Computed values

formula  case  functional  remark  result
h-BN-like Al$_{0.75}$Sc$_{0.25}$N with 16.7% Gd substitution on the cation sublattice, layers constrained to be planar  cell and ions relaxed to zero stress, single Al$_{28}$Sc$_{12}$Gd$_8$N$_{48}$ SQS cell  DFT (r2SCAN)  not checked against measurements  a-axis lattice parameter 3.521 Å; c lattice parameter 4.489 Å
non-crystalline In–Ga–Zn oxide with [In]:[Ga]:[Zn] = 2:1:1  O atom (bonded to 2 In and 1 Zn; 3.30 Å from the defect) at an O vacancy holding one H (charge -1; as H on metal; the missing O was bonded to 4 In; nearest metals In at 1.9 Å, In at 2.4 Å, In at 2.7 Å, In at 2.9 Å and In at 3.5 Å)  DFT (r2SCAN)  not checked against measurements; a learned potential made the glass; it may ionize in a larger cell; metals trap two of the electrons, and in HSE06 such forms are almost never as stable as charge +1; without the cell's charged background, about 0.2 eV higher per unit of positive charge; with the core hole its sign may differ  O 1s binding energy shift without final-state effects, relative to the O average in the defect-free film 0.02 eV; O 1s BE shift (initial state only, same atom, defective minus pristine) -0.01 eV
Si(110):H with one H on every top-layer Si atom, plus 9.6 adsorbed H per nm²  1.25 nm^2 surface supercell  r²SCAN+rVV10  a rebuilt layer, which a real surface needn't reach  initial-state mean Bader charge of the surface silicon atoms that go on to bond 1 added H 0.28 e; mean net atomic charge (Bader) after modification, surface Si with 1 added H neighbours 0.97 e; average initial length of the Si–Si back bonds left unbroken by the modification, for surface Si atoms that bond to 1 added H 2.351 Å; average length of the unbroken Si–Si back bonds after surface modification, for surface Si atoms with 1 added H attached 2.342 Å
(0001) face of beta-Si$_3$N$_4$ carrying 6.0 NH$_2$ and 6.0 NH groups per square nanometer  etch step (*N)2(*NH)Si(CH3) + HF(g) → (*N)2SiF(CH3)···*NH2 (HF adding across the Si-N back bond (to *NH)), supercell cross-section 1.50 nm²  r²SCAN+rVV10  -  Si-F distance at the transition state (a bond that the reaction forms) 2.24 Å; N-H distance at the transition state (a bond that the reaction forms) 1.03 Å; fluorine–hydrogen separation in the transition state for the bond that breaks 1.75 Å; lower bound on the imaginary frequency of the transition state 213 cm⁻¹
MgZn2-type CaCd$_2$  geometry optimized at the r²SCAN level  DFT-PBEsol  -  ρ₀λ product along a (constant mean free path approximation) 17.5 ×10⁻¹⁶ Ω m²; resistivity–mean free path product for transport along c, constant-λ approximation 15.9 ×10⁻¹⁶ Ω m²; ratio λ/⟨σ⟩ of mean free path to direction-averaged conductivity (constant λ) 16.9 ×10⁻¹⁶ Ω m²
clean TiN(100) surface  reaction MoCl5 → MoCl4* + Cl*, at a gas pressure of 10 Pa, in a 1.16 nm² simulation cell  transition-state theory on optB88-vdW//r²SCAN+rVV10  r2SCAN+rVV10 missed its lab check on sticking probabilities; the product can fall back, so it assumes a further step that takes 1 s  log10 of the net turnover frequency in s⁻¹ at 150 °C, neglecting competing reactions 2.8; log10 of the net turnover frequency in s⁻¹ at 250 °C, neglecting competing reactions 2.9; log10 of the net turnover frequency in s⁻¹ at 350 °C, neglecting competing reactions 2.5; log10 of the net turnover frequency in s⁻¹ at 450 °C, neglecting competing reactions 2.2
t-phase Hf$_{0.5}$Zr$_{0.5}$O$_2$ (P42/nmc) with 3.12% Sr (cation-site basis) and 1.56% compensating O vacancies (O-site basis)  cell and ions relaxed to zero stress, single Zr$_{16}$Hf$_{15}$SrO$_{63}$ SQS cell  HSE06 on r²SCAN+rVV10 geometries  the same calculation in r2SCAN+rVV10 missed its lab check; the tetragonal cell is distorted, and is tetragonal only on average  energy referenced to the polar Pca21 structure 35.1 meV per formula unit
reaction 60/13 Al3Ta(s) + [Al(N(CH3)2)3]2(g) → 32/13 Al4C3(s) + 6 AlN(s) + 60/13 TaC(s) + 18 H2(g)  -  rev-vdW-DF2  this method missed its lab check, putting depositions too far uphill  ZPE-uncorrected reaction energy (electronic energies only) -13.17 eV; free energy change of the reaction at 200 °C, 1 bar of each gas -26.23 eV; free energy change of the reaction at 300 °C, 1 bar of each gas -28.09 eV; free energy change of the reaction at 400 °C, 1 bar of each gas -29.99 eV
gas-phase ion-pair formation e⁻ + CuCp(PMe3) → CuCp⁻ + PMe3⁺ + e⁻  -  B2GP-PLYP-D3(BJ)//ωB97X-D3(BJ)  not checked against measurements; a structure keeps a stray imaginary mode  thermochemical threshold at 0 K 9.32 eV
the gas-phase protolysis RhH(CO)4 + HI → RhI(CO)4 + H2  -  ωB97M-V//ωB97X-D3(BJ)  -  Eckart κ(T) for the highest transition state at T = 100 °C 1.1; Eckart κ(T) for the highest transition state at T = 200 °C 1.1; Eckart κ(T) for the highest transition state at T = 300 °C 1.1; Eckart κ(T) for the highest transition state at T = 400 °C 1
reaction Co(CH2CHCH2)(CO)3(g) + AlH(CH3)2(g) → CoAl(s) + 5/2 C2H2(g) + 3 CO(g) + 7/2 H2(g)  -  r²SCAN+rVV10//rev-vdW-DF2  this method missed its lab check, putting depositions too far uphill  ZPE-uncorrected reaction energy (electronic energies only) 8.03 eV; free energy change of the reaction at 200 °C, 1 bar of each gas 2.95 eV; free energy change of the reaction at 300 °C, 1 bar of each gas 2.07 eV; free energy change of the reaction at 400 °C, 1 bar of each gas 1.18 eV
CH$_3$CH$_2$I adsorbed on the Ru(0001) surface with 1.9 preadsorbed EtCp ligands per nm²  cell cross-section 1.59 nm^2  r²SCAN+rVV10//rev-vdW-DF2  the same calculation in rev-vdW-DF2 missed its lab check on clean surfaces; the clean surface's cell may differ in width  change in E$_{ads}$ with respect to the pristine surface (positive = less strongly bound) 0.26 eV